Calculated properties

HSE06 (partly with r2SCAN force constants) + T-matrix and Boltzmann transport predicts that interstitial Al in 4H-SiC [P63mc] (4H polytype, charge +3, no free-carrier scattering, 1e20 defects/cm³, 300 K, relaxation-time approximation) (remark: the same calculation in r2SCAN missed its lab check on dopants that give free carriers; the defect's scattering is probably a little low) has a phonon frequency (below which 50% of the heat is carried) of 3.6 THz and a phonon mean free path (below which 50% of the heat is carried) of 1300 nm.